First-principles data

[r2SCAN+rVV10] p(2×1)-O/Mo(110) (0.5 ML, threefold hollow), surface Mo atom (bonded to 2 O and 10 Mo, and to O of the adsorbate; 1.1 Å below the adsorbate-free surface's top heavy atom) beside intact adsorbed acetone, θ = 0.89 nm⁻²: smallest bond length d(Mo–O) = 2.05 Å, max. Mo-O bond distance = 2.09 Å, smallest bonded Mo–Mo distance = 2.62 Å, longest Mo–Mo bond = 3.18 Å, Mo–O bond length to the adsorbate = 2.26 Å